First-principles data

PBEsol gives the band of the Hf-O stretch of OH bonded to Hf (mixed with the bend of OH bonded to Hf; the 3rd highest in wavenumber of 3 such; 2 modes per cell) at the reacting site before the step Hf-O-H* + ZnEt2 → Hf-O-ZnEt* + C2H6 (earlier: HfCl4 binds at O-H and loses Cl as HCl, then H2O replaces the grafted group's Cl with OH, releasing HCl (three times)) on α-cristobalite SiO2(101) with a single-silanol density of 4.9 nm⁻² (supercell cross-section 1.6 nm²) (remark: not checked against measurements; rough, from few k-points) an infrared intensity (per cell, summed over both in-plane directions) of 420 km/mol.